First-principles data

Crystal	Symmetry	System	Theory	Remark	Result	experiment
TlGaPAs	#156	ε_[0001] = +2%, uniaxial	PBE	doubtful	D(E) averaged from about 0.2 eV below to about 0.2 eV above EF 0.048 states/eV per atom	-
CoNi3	R-3m	+3% biaxial strain in the (0001) plane, other dimensions held	r²SCAN	-	D(E) averaged from about 0.2 eV below to about 0.2 eV above EF 1.170 states/eV per atom; average vF 3.160 10⁵ m/s; spin polarization near the Fermi level -75.90 %; largest on-site spin moment 1.941 Bohr magnetons	unstrained CoNi3 (Fm-3m): ordered moment = 1.9 μB (for Co, neutron diffraction)
AuCuSn8	#21	+1.5% shear, axes [100] and [001]	PBEsol+SOC	doubtful	D(E) averaged from about 0.2 eV below to about 0.2 eV above EF 0.452 states/eV per atom	-
Pt2Ge	#194	-	AM05	-	D(E) averaged from about 0.2 eV below to about 0.2 eV above EF 0.477 states/eV per atom	-
HfTiTaN3	#156	-	PBEsol	-	D(E) averaged from about 0.2 eV below to about 0.2 eV above EF 0.388 states/eV per atom	-
NbMo	Cmm2	-1% biaxial strain in the (001) plane	r²SCAN	-	D(E) averaged from about 0.2 eV below to about 0.2 eV above EF 0.639 states/eV per atom; E_strained − E_unstrained 3.564 meV per atom; ⟨σ∥⟩ (tension positive) -3.172 GPa	-
AlCu	#221	lattice fixed to that of TiCu	PBEsol	-	D(E) averaged from about 0.2 eV below to about 0.2 eV above EF 0.364 states/eV per atom; average vF 9.273 10⁵ m/s; elastic stiffness coefficient c11 67.87 GPa; elastic stiffness coefficient c12 95.33 GPa; elastic stiffness coefficient c44 29.48 GPa	-
Pb2GaVO6	#123	4 GPa	revPBE	-	D(E) averaged from about 0.2 eV below to about 0.2 eV above EF 0.046 states/eV per atom	-
PbGeCS	#156	-	rev-vdW-DF2	-	D(E) averaged from about 0.2 eV below to about 0.2 eV above EF 0.498 states/eV per atom; average vF 5.316 10⁵ m/s	-
MoGa4	Immm	at 2 GPa	PBEsol	doubtful	D(E) averaged from about 0.2 eV below to about 0.2 eV above EF 0.232 states/eV per atom	-
La2AuZn	#123	-	PBEsol	-	D(E) averaged from about 0.2 eV below to about 0.2 eV above EF 0.940 states/eV per atom; average vF 3.363 10⁵ m/s	-
Hg2SnSe2Te	Imm2	on the lattice of Pb2SnSe2Te	PBEsol	-	D(E) averaged from about 0.2 eV below to about 0.2 eV above EF 0.369 states/eV per atom	-